At the r2SCAN level, Ge2Ir7La3 (space group R-3m) shows a shear modulus G of 76.9 GPa, a Young's modulus of 203 GPa, a Poisson's coefficient ν of 0.32, a density of 14.3 g/cm^3, an inverse volume compressibility of 186 GPa and a Ranganathan–Ostoja-Starzewski anisotropy index of 0.29. At the r2SCAN level, Cu4MgNiZn2 (space group P4/mmm) shows a color coordinate L* of 85, an a* (CIELAB colour) of 0.00, a colour coordinate b* of 9 and a CIELAB chroma C* of 9. At the HSE06 level, Ba2AcNpN4 (space group P2/m) shows a calculated Eg of 0.00 eV. According to r2SCAN, Al2MgO4 (space group Cmcm) has a C44 of 167 GPa, a C55 of 87.7 GPa and a C66 of 85.2 GPa. At the HSE06 level, Li2SrUF8 (space group I-4) shows a calculated minimum vertical gap between the valence and conduction bands of 3.44 eV. According to r2SCAN, Ca2IrP2 (space group C2/m) (remark: metallic, and in good metals electrons carry most of the heat) has a B/G ratio of 1.93, a P-wave velocity VP of 5.03 km s⁻¹, a transverse speed of sound of 2.79 km s⁻¹, an average elastic wave velocity vm of 3.11 km s⁻¹, a Debye temperature θD of 336 K and a minimum lattice thermal conductivity of 0.78 W/(m K). At the r²SCAN+U level, F7Ni2Rb2Tl (space group I4/mmm) shows an absolute local spin moment on Ni including SOC of 1.74 Bohr magnetons. Experiment gives GeSe (Pnma) a formation enthalpy of -50.3 kJ/mol (298.15 K). At the r²SCAN+rVV10 level, GeSe (space group Cmcm) shows a formation energy per atom of -0.16 eV/atom. According to r2SCAN, GeO5SrZr (space group C2/c) has an average QTAIM atomic volume of Sr of 17.1 Å^3, an average QTAIM atomic volume of Zr of 10.0 Å^3, an average QTAIM atomic volume of Ge of 8.0 Å^3 and an average QTAIM atomic volume of O of 15.6 Å^3. According to r2SCAN, Ag4AlAu4 (space group I4/mmm) has an average QTAIM atomic volume of Ag of 16.1 Å^3, an average QTAIM atomic volume of Au of 20.4 Å^3 and an average QTAIM atomic volume of Al of 8.1 Å^3. According to r2SCAN, B2HoO6Rb3 (space group P-3m1) has a nearest-neighbour bond length d(B–O) of 1.39 Å, a nearest-neighbour bond length d(Ho–O) of 2.27 Å and a nearest-neighbour bond length d(Rb–O) of 2.85 Å. According to r²SCAN+rVV10, C28H30MnN6O8S2 (space group P-1) has a magnetization of 0.077 T.